Calculated properties

At the HISS level, a (110)-oriented surface of tetragonal MgCa₄ in I4/m (6.8 Å film) (remark: doubtful: it includes the strain energy of another functional's geometry) shows a surface energy per unit area of 0.48 J/m².